bare W(110), reaction Mo(MeCp)(CO)2(NO) → O* + C8H7MoNO2* (Mo(MeCp)(CO)2(NO) = dicarbonyl(methylcyclopentadienyl)(nitrosyl)molybdenum) at a full inhibitor layer of acetylacetone (enol) (bound by Hacac → C5H7O2* + ½ H2; 2.7 per nm²), 1.48 nm² cell; r2SCAN+rVV10 (remark: not checked against measurements; the top may be a constrained point on the way into the layer); transition-state energy (relative to the separated reactants): 0.23 eV
methylated a-SiO2 (SiOCH model) with 2.8 Si-CH3 and 1.4 OH per nm², reaction O-H* + Ru(tmm)(CO)3 → O-Ru(CO)3(tmm·H)* (Ru(tmm)(CO)3 = tricarbonyl(trimethylenemethane)ruthenium) at a full inhibitor layer of 1,3-dimethylimidazol-2-ylidene (bound by IMe + H* → C5H9N2*; 0.7 per nm²), 1.45 nm² cell; r2SCAN+rVV10 (remark: not checked against measurements; from a constrained structure, not a true saddle; one patch of a glass that a learned potential made; the slab may have a lower form; the true top may be higher); transition-state energy (relative to the separated reactants): 0.44 eV; activation barrier (from the adsorbed state): 0.99 eV; shift of the transition-state energy by the inhibitor (inhibited less uninhibited surface, each at its best site): -0.02 eV
amorphous Al2O3 surface with an OH density of 7.2 nm⁻², reaction MoO2Br2 → MoO2Br* + Br*, 1.11 nm² cell; r2SCAN+rVV10 (remark: this method missed its lab check on barriers; one patch of a glass that a learned potential made; other bonds change too; the slab has a lower form); transition-state energy (relative to the separated reactants): -0.48 eV
clean (100) surface of TiN, reaction Ru(dmbd)(CO)3 → Ru(dmbd)(CO)2* + CO* (Ru(dmbd)(CO)3 = tricarbonyl(2,3-dimethylbutadiene)ruthenium) at a full inhibitor layer of acetic acid (bound by AcOH → C2H3O2* + ½ H2; 5.6 per nm²), 1.78 nm² cell; optB88-vdW//r2SCAN+rVV10 (remark: not checked against measurements; from a constrained structure, not a true saddle); transition-state energy (relative to the separated reactants): 2.80 eV; shift of the transition-state energy by the inhibitor (inhibited less uninhibited surface, each at its best site): 3.64 eV
amorphous Si3N4 with 4.3×10¹⁴ cm⁻² NH2 and 4.3×10¹⁴ cm⁻² NH, reaction N-H* + MoCl5 → N-MoCl4* + HCl at a full inhibitor layer of HCOOH (bound by HCOOH + NH2* → CHO2* + NH3; 4.3 per nm²), 1.16 nm² cell; r2SCAN+rVV10 (remark: not checked against measurements; its edge-sharing tetrahedra may be unusually reactive; one patch of a glass that a learned potential made; the slab has a lower form); transition-state energy (relative to the separated reactants): 0.17 eV; activation barrier (from the adsorbed state): 1.26 eV; shift of the transition-state energy by the inhibitor (inhibited less uninhibited surface, each at its best site): 1.16 eV; reaction energy (from the separated reactants to the adsorbed products): -1.01 eV; reaction energy (from the separated reactants to the separated products): -0.66 eV
amorphous TiO2 surface with an OH density of 4.1 nm⁻², reaction MoCl5 → MoCl4* + Cl* at a full inhibitor layer of butanethiol (bound by BuSH + OH* → C4H9S* + H2O; 2.7 per nm²), 1.46 nm² cell; rev-vdW-DF2//r2SCAN+rVV10 (remark: not checked against measurements; from a constrained structure, not a true saddle; one patch of a glass that a learned potential made); transition-state energy (relative to the separated reactants): -0.42 eV; activation barrier (from the adsorbed state): 1.04 eV; shift of the transition-state energy by the inhibitor (inhibited less uninhibited surface, each at its best site): 0.69 eV
carbon-doped oxide (SiCOH) with one CH3 for every three Si (amorphous Si30C10O55H30 model), reaction Si-CH3 + NH3 → Si-NH2 + CH4 of one molecule with one Si-CH3 bond, at one 1.83 Å bond picked as typical, with the attacked Si bonded to 3 O and 1 C, and the leaving C to 3 H and 1 Si at angles of 108°, 112° and 113° to the bond; r2SCAN+rVV10 (remark: barely checked against measurements; the glass is a bond-switching model; probably about 0.2 eV too low, to judge by coupled cluster on molecules); transition-state energy (relative to the free gas and the empty glass): 2.03 eV; activation barrier (from the molecule's lowest state beside the bond): 2.31 eV
bare C54-TiSi2(001), reaction HfCl4 → HfCl3* + Cl* at a full inhibitor layer of butanal (bound by butanal → C4H7O* + H*; 3.8 per nm²), less one molecule per cell,, 1.57 nm² cell; optB88-vdW//r2SCAN+rVV10 (remark: not checked against measurements; other bonds change too; the inhibitors move aside, over an unknown barrier; the slab has a lower form); transition-state energy (relative to the separated reactants): -2.17 eV; shift of the transition-state energy by the inhibitor (inhibited less uninhibited surface, each at its best site): 1.04 eV; reaction energy (from the separated reactants to the adsorbed products): -2.20 eV
clean Cu(111), reaction Hf(NMe2)4 → C8H23HfN4* + H* (by C-H scission; Hf(NMe2)4 = tetrakis(dimethylamido)hafnium) at a full inhibitor layer of diethyl sulfide (bound by Et2S → C4H9S* + ½ H2; 2.7 per nm²), less one molecule per cell,, 1.48 nm² cell; r2SCAN+rVV10 (remark: not checked against measurements); transition-state energy (relative to the separated reactants): 0.05 eV; activation barrier (from the adsorbed state): 1.09 eV; reaction energy (from the separated reactants to the adsorbed products): -0.39 eV
bare Ru(0001), reaction [C4H9S]* + HfI4 → I* + [C4H9S]HfI3 at a full inhibitor layer of butanethiol (bound by BuSH → C4H9S* + ½ H2; 5.7 per nm²), 1.57 nm² cell; rev-vdW-DF2//r2SCAN+rVV10 (remark: not checked against measurements; a higher saddle may lie on the way; an inhibitor lifts off the surface, over an unknown barrier; includes a rearrangement of the surface; the top may be a constrained point on the way into the layer); transition-state energy (relative to the separated reactants): 2.28 eV
amorphous HfO2 with 6.7 OH per nm², reaction O-[C6H11]* + Ru(EtCp)2 → O-Ru(EtCp)* + [C6H11]EtCp (Ru(EtCp)2 = bis(ethylcyclopentadienyl)ruthenium) at a full inhibitor layer of 3-hexyne (bound by hexyne + H* → C6H11*; 2.5 per nm²), 1.19 nm² cell; optB88-vdW//r2SCAN+rVV10 (remark: not checked against measurements; an unconfirmed saddle; one patch of a glass that a learned potential made); transition-state energy (relative to the separated reactants): 2.56 eV; activation barrier (from the adsorbed state): 3.54 eV
clean Mo(110), reaction MoO2Cl2 → MoO2Cl* + Cl* at a full inhibitor layer of ethanol (bound by EtOH → C2H5O* + ½ H2; 5.9 per nm²), less one molecule per cell,, 1.54 nm² cell; rev-vdW-DF2//r2SCAN+rVV10 (remark: not checked against measurements; an unconfirmed saddle; the reference layer relaxed to a lower form); transition-state energy (relative to the separated reactants): -3.82 eV; activation barrier (from the adsorbed state): -0.01 eV
a-GeO2, reaction Ge-O + HF → Ge-F + H-O of one molecule with one Ge-O bond, at one 1.75 Å bond picked as typical, with the attacked Ge bonded to 4 O, and the leaving O to 2 Ge at an angle of 132° to the bond; r2SCAN+rVV10 (remark: barely checked against measurements; a learned potential made the glass; other bonds change too; probably about 0.2 eV too low, to judge by coupled cluster on molecules; the attacked bond doesn't fully break); transition-state energy (relative to the free gas and the empty glass): 0.35 eV; activation barrier (from the molecule's lowest state beside the bond): 0.74 eV